clean hexagonal La2O3(0001) slab, ordered monolayer of the phosphonic acid C12H27O3P (R-PO(OH)2 → RPO3H* + H*, R = dodecyl, H* on a surface anion), 2.99 molecules per nm², 2 per cell; rev-vdW-DF2 (remark: protons moved, so the layer isn't quite the equation's product; includes a rearrangement of the surface); number of gauche bonds in the tails 0 per cell; mean number of bonds to the surface 7 per molecule; mean bond length from the molecule's O to the surface's La 2.71 Å
pristine Al(111), ordered monolayer of the phosphonic acid C12H27O3P (R-PO(OH)2 → RPO3H* + ½ H2, R = dodecyl), 4.84 molecules per nm², 1 per cell; rev-vdW-DF2; number of gauche bonds in the tails 0 per cell; mean number of bonds to the surface 2 per molecule; mean bond length from the molecule's O to the surface's Al 1.96 Å
pristine Pt(111), ordered monolayer of the thiol C11H24OS (R-SH → RS* + ½ H2, R = 11-hydroxyundecyl), 4.28 molecules per nm², 2 per cell; rev-vdW-DF2; number of gauche bonds in the tails 0 per cell; mean number of bonds to the surface 2.5 per molecule; mean bond length from the molecule's S to the surface's Pt 2.43 Å
clean TiN(100), ordered monolayer of the amine C10H6F17N (R-NH2 → RNH2*, R = 1H,1H,2H,2H-perfluorodecyl), 3.74 molecules per nm², 2 per cell; rev-vdW-DF2; number of gauche bonds in the tails 1 per cell; mean number of bonds to the surface 1 per molecule; mean bond length from the molecule's N to the surface's Ti 2.31 Å
clean rutile TiO2(110), ordered monolayer of the carboxylic acid C11H5F17O2 (R-COOH → RCOO* + H*, R = 1H,1H,2H,2H-perfluorodecyl, H* on a surface anion), 3.49 molecules per nm², 2 per cell; rev-vdW-DF2 (remark: sensitive to the slab's thickness; protons moved, so the layer isn't quite the equation's product); number of gauche bonds in the tails 1 per cell; mean number of bonds to the surface 1.5 per molecule; mean bond length from the molecule's O to the surface's Ti 2.12 Å
clean GaN(10-10), ordered monolayer of the carboxylic acid C13H26O2 (R-COOH → RCOO* + H*, R = dodecyl, H* on a surface anion), 4.06 molecules per nm², 2 per cell; rev-vdW-DF2; number of gauche bonds in the tails 0 per cell; mean number of bonds to the surface 1.5 per molecule; mean bond length from the molecule's O to the surface's Ga 1.95 Å
hydroxylated rutile SnO2(110), with 4.7 terminal OH and 4.7 bridging OH per nm², ordered monolayer of the silanetriol C8H20O3Si (O-H* + R-Si(OH)3 → O-Si(OH)2R* + H2O, R = octyl), 3.11 molecules per nm², 2 per cell; rev-vdW-DF2 (remark: sensitive to the slab's thickness; the silanes aren't cross-linked); number of gauche bonds in the tails 0 per cell; mean number of bonds to the surface 1 per molecule; mean bond length from the molecule's Si to the surface's O 1.69 Å
bare α-Al2O3(1-102) slab, ordered monolayer of the sulfonic acid C18H38O3S (R-SO3H → RSO3* + H*, R = octadecyl, H* on a surface anion), 4.11 molecules per nm², 1 per cell; rev-vdW-DF2; number of gauche bonds in the tails 0 per cell; mean number of bonds to the surface 2 per molecule; mean bond length from the molecule's O to the surface's Al 1.90 Å
pristine Mo(110), ordered monolayer of the carboxylic acid C7H5F9O2 (R-COOH → RCOO* + ½ H2, R = 1H,1H,2H,2H-perfluorohexyl), 2.38 molecules per nm², 1 per cell; rev-vdW-DF2 (remark: a carboxylate has bent over, and binds through its carbon too); number of gauche bonds in the tails 0 per cell; mean number of bonds to the surface 6 per molecule; mean bond length from the molecule's O to the surface's Mo 2.17 Å; mean bond length from the molecule's C to the surface's Mo 2.49 Å
bare tetragonal SrTiO3(001), TiO2-ended, ordered monolayer of the amine C4H11N (R-NH2 → RNH2*, R = butyl), 3.3 molecules per nm², 1 per cell; rev-vdW-DF2; number of gauche bonds in the tails 0 per cell; mean number of bonds to the surface 1 per molecule; bond length from the molecule's N to the surface's Ti 2.23 Å
pristine Au(111), ordered monolayer of the phosphonic acid C6H6F9O3P (R-PO(OH)2 → RPO3H* + ½ H2, R = 1H,1H,2H,2H-perfluorohexyl), 2.75 molecules per nm², 1 per cell; rev-vdW-DF2 (remark: without the herringbone reconstruction); number of gauche bonds in the tails 0 per cell; mean number of bonds to the surface 2 per molecule; mean bond length from the molecule's O to the surface's Au 2.30 Å
bare β-Ga2O3(010), ordered monolayer of the thiol C4H10S (R-SH → RS* + H*, R = butyl, H* on a surface anion), 1.46 molecules per nm², 1 per cell; rev-vdW-DF2; number of gauche bonds in the tails 0 per cell; mean number of bonds to the surface 2 per molecule; mean bond length from the molecule's S to the surface's Ga 2.39 Å
clean NiAl(110), ordered monolayer of the carboxylic acid C13H26O2 (R-COOH → RCOO* + ½ H2, R = dodecyl), 3.46 molecules per nm², 2 per cell; rev-vdW-DF2; number of gauche bonds in the tails 0 per cell; mean number of bonds to the surface 2 per molecule; mean bond length from the molecule's O to the surface's Al 1.90 Å